Computed values

With RPBE on rescaled r2SCAN geometries, we obtain for a free-standing 2.33 nm diameter [100] nanowire of NiAl (Pm-3m) (104 atoms per repeat, as Al52Ni52, 300 K, current along the wire) (remark: not checked against measurements) a ballistic Landauer conductance of 41.7 G₀, a specific ballistic conductance G$_b$/A of 0.732 ×10¹⁵ S/m², a ballistic G/A as a fraction of the bulk value of 0.758 and a σ/σ$_{bulk}$ (same constant τ) of 0.436.

Calculations on a free-standing [100] nanowire (d = 0.62 nm) of Al$_3$Hf (I4/mmm, no. 139) (D022 structure, 7 atoms per repeat, as Al5Hf2, 300 K, current along the wire) with PBEsol + non-self-consistent spin-orbit coupling on rescaled r2SCAN geometries (remark: not checked against measurements; run without spin, though it may be magnetic) yield a ballistic Landauer conductance of 2.60 G₀, a specific ballistic conductance G$_b$/A of 0.665 ×10¹⁵ S/m², a ballistic G/A as a fraction of the bulk value of 1.29 and a σ/σ$_{bulk}$ (same constant τ) of 0.697.

Calculations on a free-standing [110] nanowire (d = 0.93 nm) of AlTi (P4/mmm, no. 123) (indices of the four-atom cell, 12 atoms per repeat, as Al6Ti6, 300 K, current along the wire) with RPBE on rescaled r2SCAN geometries (remark: not checked against measurements; a lower magnetic state may have been missed) yield a ballistic Landauer conductance of 3.50 G₀, a specific ballistic conductance G$_b$/A of 0.387 ×10¹⁵ S/m², a ballistic G/A as a fraction of the bulk value of 0.459, a σ/σ$_{bulk}$ (same constant τ) of 0.184 and a ballistic conductance fraction max(G↑, G↓)/(G↑ + G↓) of 50 %.

With DFT (r2SCAN), we obtain for a free-standing 0.64 nm diameter [2-1-10] nanowire of Re (P63/mmc) (6 atoms per repeat, 300 K, current along the wire) (remark: not checked against measurements) a ballistic Landauer conductance of 5.27 G₀, a specific ballistic conductance G$_b$/A of 1.28 ×10¹⁵ S/m², a ballistic G/A as a fraction of the bulk value of 1.15 and a σ/σ$_{bulk}$ (same constant τ) of 1.07.

With PBEsol on rescaled r2SCAN geometries, we obtain for a free-standing [001] nanowire (d = 1.06 nm) of SiTi (Pnma, no. 62) (30 atoms per repeat, as Ti15Si15, 300 K, current along the wire) (remark: not checked against measurements) a Sharvin conductance at a Fermi-level offset of -0.2 eV of 3.09 G₀, a Sharvin conductance at a Fermi-level offset of -0.1 eV of 4.37 G₀, a Sharvin conductance at a Fermi-level offset of +0.1 eV of 2.93 G₀ and a Sharvin conductance at a Fermi-level offset of +0.2 eV of 2.64 G₀.